Computed values

Compound & Symmetry & Case & Theory & Remark & Result \\
\hline
Pd-Ga compound PdGa$_3$ & - & film, in (100) orientation,, ~8 Å thick, outermost Ga replaced by Si & r2SCAN & doubtful & density of states within about 0.2 eV of the Fermi level 0.288 states/eV per atom \\
Pd$_2$CaSiP(100) slab & I4mm, tetragonal & 6.2 Å thick film & PET-OMAD-S (machine-learned potential) & - & surface energy 1.15 J/m² \\